When rock salt GaN with Ca on 4.17% of the cation sites and Nb on 2.08% of the cation sites (stress-free, one quasi-random Ga45Ca2NbN48 cell) is calculated with r2SCAN+rVV10, the mean q_B(Ga) is 1.74 e, the mean q_B(Nb) is 2.52 e, the mean q_B(Ca) is 1.43 e and the mean q_B(N) is -1.75 e.

When a random zinc-blende GaAs0.917Bi0.083 alloy is calculated with r2SCAN, the mean Bader charge on gallium atoms is 0.73 e, the mean Bader charge on arsenic atoms is -0.76 e and the mean Bader charge on bismuth atoms is -0.36 e.

We ran r2SCAN on a random wurtzite Ga0.917Sc0.083N alloy and found that its mean Bader charge on gallium atoms is 1.66 e, its mean Bader charge on scandium atoms is 1.90 e and its mean Bader charge on nitrogen atoms is -1.68 e.

When rs-Ga0.75Sc0.25N with 4.17 cation% Lu (cell and ions relaxed to zero stress, single Ga34Sc12Lu2N48 SQS cell) is calculated with r2SCAN+rVV10, the mean q_B(Ga) is 1.70 e, the mean q_B(Sc) is 1.92 e, the mean q_B(Lu) is 1.98 e and the mean q_B(N) is -1.77 e.

We ran r2SCAN+rVV10 on ZrO2 in the tetragonal P42/nmc structure with Ga replacing 6.25% of the cations, charge-balanced by vacancies on 1.56% of the O sites (in-plane lattice fixed to the polar phase's (111) plane at 0% biaxial strain, most stable orientation of this phase, one Zr30Ga2O63 special quasirandom structure) and found that its mean q_B(Ga) is 1.98 e, its mean q_B(Zr) is 2.69 e and its mean q_B(O) is -1.34 e.

We ran r2SCAN+rVV10 on Ca-Ti co-doped wurtzite GaN with 8.33% Ca and 8.33% Ti on the cation sites ((0001) film, in-plane biaxial strain +2%, a single quasi-random Ga40Ca4Ti4N48 configuration) and found that its mean q_B(Ga) is 1.64 e, its mean q_B(Ca) is 1.46 e, its mean q_B(Ti) is 2.05 e and its mean q_B(N) is -1.66 e.

When B3-type GaN with cation-site occupancies of 4.17% Zn and 4.17% Hf (cell and ions relaxed to zero stress, single Ga44Zn2Hf2N48 SQS cell) is calculated with r2SCAN+rVV10, the mean q_B(Ga) is 1.65 e, the mean q_B(Hf) is 2.33 e, the mean q_B(Zn) is 1.10 e and the mean q_B(N) is -1.66 e.

When Zn-W co-doped wurtzite GaN with 12.5% Zn and 4.17% W on the cation sites (cell and ions relaxed to zero stress, single Ga40Zn6W2N48 SQS cell) is calculated with r2SCAN+rVV10, the mean q_B(Ga) is 1.66 e, the mean q_B(Zn) is 1.12 e, the mean q_B(W) is 2.48 e and the mean q_B(N) is -1.63 e.

When zinc-blende GaN co-doped with 8.33% Zn on the cation sublattice and 8.33% O on the anion sublattice (cell and ions relaxed to zero stress, single Ga44Zn4N44O4 SQS cell) is calculated with r2SCAN+rVV10, the mean q_B(Ga) is 1.67 e, the mean q_B(Zn) is 1.15 e, the mean q_B(O) is -1.33 e and the mean q_B(N) is -1.65 e.

We ran r2SCAN+rVV10 on wurtzite Ga0.75Sc0.25N with 16.7% Gd on the cation sublattice (cell and ions relaxed to zero stress, single Ga28Sc12Gd8N48 SQS cell) and found that its mean q_B(Ga) is 1.62 e, its mean q_B(Gd) is 1.88 e, its mean q_B(Sc) is 1.89 e and its mean q_B(N) is -1.73 e.

When vacancy-compensated Ga-doped Pca2₁ Hf0.5Zr0.5O2, Ga on 6.25% of cation sites and vacancies on 1.56% of O sites (in-plane lattice fixed to the polar phase's (111) plane at +2% biaxial strain, most stable orientation of this phase, one Hf15Zr15Ga2O63 special quasirandom structure) is calculated with r2SCAN+rVV10, the mean q_B(Ga) is 2.00 e, the mean q_B(Hf) is 2.73 e, the mean q_B(Zr) is 2.69 e and the mean q_B(O) is -1.35 e.

We ran r2SCAN+rVV10 on layered hexagonal (held flat) GaN with Zn on 6.25% of the cation sites and compensating vacancies on 2.08% of the N sites (stress-free, one quasi-random Ga45Zn3N47 cell) and found that its mean q_B(Ga) is 1.69 e, its mean q_B(Zn) is 1.13 e and its mean q_B(N) is -1.69 e.

We ran r2SCAN+rVV10 on wurtzite GaN with 16.7% B on the cation sublattice ((0001) film, in-plane biaxial strain -3%, a single quasi-random Ga40B8N48 configuration) and found that its mean q_B(Ga) is 1.67 e, its mean q_B(B) is 2.25 e and its mean q_B(N) is -1.76 e.

We ran r2SCAN+rVV10 on wurtzite GaN with Be on 8.33% of the cation sites and Si on 8.33% of the cation sites (stress-free, one quasi-random Ga40Be4Si4N48 cell) and found that its mean q_B(Ga) is 1.66 e, its mean q_B(Be) is 1.73 e, its mean q_B(Si) is 3.14 e and its mean q_B(N) is -1.79 e.

When wurtzite Ga0.75Sc0.25N with 4.17% B on the cation sublattice (cell and ions relaxed to zero stress, single Ga34Sc12B2N48 SQS cell) is calculated with r2SCAN+rVV10, the mean q_B(Ga) is 1.64 e, the mean q_B(Sc) is 1.89 e, the mean q_B(B) is 2.18 e and the mean q_B(N) is -1.73 e.

We ran r2SCAN+rVV10 on Ga0.75Sc0.25N with 12.5% cation-site Y doping in the layered-hexagonal (h-BN-type) phase, layers held planar (cell and ions relaxed to zero stress, single Ga30Sc12Y6N48 SQS cell) and found that its mean q_B(Ga) is 1.65 e, its mean q_B(Y) is 1.98 e, its mean q_B(Sc) is 1.90 e and its mean q_B(N) is -1.75 e.